First-principles data

Formula	Symmetry	System	Method	Remark	Result
otherwise clean InN(101̄0) surface	-	reaction In(CH3)2* + H* → InCH3* + CH4(g) (elimination from an adsorbed fragment; the group's CH3 leaves with the other site's H) at two bonded surface atoms (In-H and N-In(CH3)2), 1.61 nm² supercell	r²SCAN+rVV10	not checked against measurements; a lower path may exist; the surface rearranged as it relaxed	activation energy from the start of the reaction path 1.64 eV; activation energy of the reverse reaction starting from the adsorbed products 1.80 eV
amorphous In-Ga-Zn oxide (In:Ga:Zn = 3:2:1)	-	O atom (bonded to 3 Ga; 3.90 Å from the defect) at interstitial H (charge +1; as a hydroxyl; nearest metals Ga at 2.4 Å, Zn at 2.7 Å, In at 2.7 Å, Ga at 2.8 Å and In at 3.2 Å)	DFT-r2SCAN	such values missed their lab check; a learned potential made the glass	electric quadrupole coupling constant C_Q of the O-17 nucleus 4.96 MHz; asymmetry ηQ of the quadrupole coupling tensor 0.32
zinc-blende SiGe	F-43m	Au on Si's site, an ordered alloy, charge 0, spin 1/2, about Cs symmetry, nucleus: Ge with 3 Si at 2.35 to 2.43 Å and 1 Au at 2.47 Å, 3.9 Å from the atom with the most spin	DD-PBE0 on HSE06 geometries	not the lowest state that a search found; the ground state is unsure; sensitive to the k-mesh; rough, as it's sensitive to the k-mesh; the isotropic part lacks core polarization	isotropic hyperfine coupling A_iso of the ⁷³Ge nucleus 10.9 MHz; uniaxial part (A∥ − A_iso)/2 of the Ge-73 hyperfine tensor 2.10 MHz
Ni	Fm-3m	B step (close-packed, with a triangular microfacet) on the (111) surface, unreconstructed, one layer high, from the vicinal (553) surface with terraces 9.2 Å wide	DFT-PBEsol	such dipoles came out smaller than the few measured ones	step dipole per period along the edge (positive values lower the work function) 0.165 D
bare diamond(100), with symmetric dimers (2×1)	-	etch step O3(g) → O (on 1 C) + O2 (on 1 C) (O3 breaking its O-O bond), 1.01 nm² cell	r²SCAN+rVV10	its electronic state is in doubt; r2SCAN+rVV10's magnetism here may be an artefact	ΔE_ZPE for the reaction, from isolated reactants to product 0.08 eV
dimolybdenum carbide	Pbcn	K solute, chemical-potential range limited by precipitation of the pure elements or by vacancies forming spontaneously, without other compounds as competing phases	PBEsol on r²SCAN geometries	the same calculation in r2SCAN missed its lab check	activation energy for Mo-vacancy-mediated diffusion at equilibrium under Mo-rich conditions, referenced to the most stable site 5.21 eV; equilibrium activation energy for diffusion by the Mo vacancy mechanism, relative to its most stable site (C-rich limit) 4.91 eV
single Bi adatom at a type-A step edge (square microfacet) of Os(0001)	-	-	DFT-PBEsol	the same calculation in r2SCAN+rVV10 missed its lab check on barriers	upper-terrace diffusion barrier (hopping) 0.161 eV; energy barrier for hops parallel to the step, at its lower edge 0.575 eV; Ea for step descent by hopping (initial state at the upper step edge) 0.178 eV; excess energy of the hop-down transition state over the terrace-hop transition state -0.015 eV
gallium arsenide	-	C-vacancy pair (C_As–V_Ga), M_tot = 2 μ_B at q = -2, M_tot = 1 μ_B at q = -3	DFT-HSE06	the pair isn't bound at some charges	(2−/3−) level relative to the valence band maximum 0.67 eV; (2−/3−) level's depth below the conduction band minimum 0.68 eV
adsorbed Si₂H₆ on CoSi(100) (mixed Co/Si termination, CO precoverage 3.4 nm⁻²)	-	supercell area of 1.17 nm²	rev-vdW-DF2	this method missed its lab check on clean surfaces; it may split as it lands	chemisorption or physisorption energy (negative if bound) -2.31 eV
reaction O2* → 2 O* on Ru(10-15) precovered with 0.6 cymene per nm²	-	1.69 nm² cell, cymene: p-cymene	r²SCAN+rVV10//rev-vdW-DF2	the same calculation in rev-vdW-DF2 missed its lab check on clean surfaces' barriers; the search may have missed a lower arrangement of the layer	ETS − E(separately adsorbed products) 3.88 eV
the second transition state in the aqueous cleavage of the Si-O bond of Si(OSiH3)(OH)2-OH (a cluster model of SiO2) by HF with HCl	-	3 further explicit waters, etchant at 1 mol/L, its parts already together, associative path; at this point: Si-O breaks	ωB97M-V/SMD//B3LYP-D4	-	Wiberg bond index (WBI) for the Si-O bond to the departing group 0.23; intrinsic atomic orbital (IAO) charge on the Si center 1.95 e; IAO atomic charge on the departing O atom -0.72 e
clean Ta(110)	-	C atom (in C3H9Si; bonded to 3 H and Si) of reacted SiHMe3 (split into C3H9Si (on Ta) and H (on Ta)), areal coverage of 0.81 per square nanometer	RPBE ΔSCF on r²SCAN+rVV10 geometries	its lab check passed, but had no case like this; other products may be lower	EB(C 1s) (EF = 0, calibrated to one experimental line) 283.89 eV